titanium orthosilicate(100) (Cmmm) (thickness t = 9.5 Å) was studied in DFT (PBE), where its E$_{vac}$ − E$_{VBM}$ equals 7.45 eV.
Within DFT (PBE), PbFCl-type BaFI(100) (thickness t = 11.5 Å) is found to have an E$_{vac}$ − E$_{VBM}$ of 4.95 eV.
Within DFT-LDA, an atomically thin sheet of AlScO$_3$ (P3m1) (number of layers: 1) (remark: doubtful) is found to have an E$_{vac}$ − E$_{VBM}$ of 9.11 eV.
YScInN$_3$(110) (I4mm) (thickness t = 4.7 Å) was studied in DFT-LDA, where its E$_{vac}$ − E$_{VBM}$ equals 3.95 eV.
CaBe$_2$CS(11$\bar{2}$0) (P3m1) (thickness t = 3.4 Å) was studied in WC, where its E$_{vac}$ − E$_{VBM}$ equals 2.75 eV.
In experiments on LiF (Fm-3m), the ionisation energy is 12 eV (photoemission threshold, Eg + Ea). Within PBE+D3(BJ), the (001) surface of LiF (Fm-3m) (10.0 Å film) is found to have an E$_{vac}$ − E$_{VBM}$ of 7.62 eV.
The (0001) surface of α-quartz GeO2 (P3221) (9.5 Å film) was studied in AM05, where its E$_{vac}$ − E$_{VBM}$ equals 8.13 eV.
A sheet of MoWS4 (Cm) (1 layer) was studied in DFT-LDA, where its E$_{vac}$ − E$_{VBM}$ equals 6.06 eV.
ordered In$_{0.5}$Al$_{0.5}$As$_{0.5}$Sb$_{0.5}$(11$\bar{2}$0) (R3m) (thickness t = 8.6 Å) was studied in DFT (PBE), where its E$_{vac}$ − E$_{VBM}$ equals 4.90 eV.
Within DFT (PBE), GeCSi$_6$(010) (Cm) (thickness t = 7.4 Å) is found to have an E$_{vac}$ − E$_{VBM}$ of 4.94 eV.
An atomically thin sheet of BiSbSeTe$_2$ (R3m) (2 layers thick) was studied in r2SCAN+D4 (remark: doubtful), where its E$_{vac}$ − E$_{VBM}$ equals 4.76 eV.
silicon-III(001) (10.0 Å slab, dangling bonds saturated with H) was studied in optB86b-vdW, where its E$_{vac}$ − E$_{VBM}$ equals 4.46 eV.